DFT results

According to r2SCAN meta-GGA, Zr3Fe4Si4 in Immm has a width of the photon-energy range with indefinite permittivity of 0.00 eV, a chroma √(a*² + b*²) of 3, a CIE 1976 lightness (L*) of 76, an a* (redness/greenness) of 0.00, a b* value of 3 and a smallest principal value of ħω_p of 1.38 eV. According to a fit to the RPA's screening (on r²SCAN's bands), Ag2CdSeSiTe3 in #8 has an inverse screening length of 1.17 Å⁻¹. At the r2SCAN meta-GGA level, Ag5GaPd6 in #71 shows an enthalpy of formation of -0.2 eV per atom. At the r2SCAN meta-GGA level, C2CeRu in #63 shows a calculated density of 8.24 g/cm^3, a formation energy with respect to competing phases of -42 meV atom⁻¹, a cohesive energy of 6.68 eV per atom and a N(EF) of 0.49 per eV per atom. At the r2SCAN meta-GGA level, NNbZr in #129 shows a calculated density of 7.59 g/cm^3, a formation energy with respect to competing phases of 41 meV atom⁻¹ and a N(EF) of 0.46 per eV per atom. According to r²SCAN+rVV10, DyPt2Ge2 in I4/mmm has an enthalpy of formation of -0.9 eV per atom. According to r2SCAN meta-GGA, tantalum monoarsenide(112) surface in #109 has a surface energy per unit area of 2.0 J/m^2. According to r²SCAN+rVV10, Ga2GeN4Zn in #31 has an average volume per atom of 11 Å3/atom. At the r²SCAN+rVV10 level, wurtsalt N2ZnZr in #156 shows a calculated density of 6.27 g/cm^3, a formation energy with respect to competing phases of -53 meV atom⁻¹ and a cohesive energy of 5.48 eV per atom. At the DFT (PBEsol) level, Ca2MgPd2(013) surface in #71 shows a surface energy per unit area of 0.9 J/m^2. At the r2SCAN meta-GGA level, the (112) surface of MnGe2 in I4/mcm shows a surface energy per unit area of 1.0 J/m^2. At the r2SCAN meta-GGA level, the (31-3) surface of Li5Mg2Ag5 in C2/m shows a WF of 3.6 eV. At the harmonic phonons in HSE06 (as a correction to r²SCAN's) level, β-dialuminium titanium pentaoxide shows a first moment of the normalized HSE06 phonon DOS of 459.3 cm-1, a HSE06 zero-point energy of 85.4 meV atom⁻¹, a minimum phonon frequency over cell-doubling q-points from HSE06 (negative values denote imaginary frequencies) of 87 cm-1 and a maximum phonon frequency (HSE06) of 964 cm-1. At the DFT (PBEsol) level, Ti3Ni13 in P4/mmm shows a K0 of 218 GPa. According to r2SCAN meta-GGA, PbTi3O7 in P21/m has an optical dielectric constant calculated with r2SCAN of 5.94. At the HSEsol level, Cd2Se3Zn in #44 shows a static εr of 9.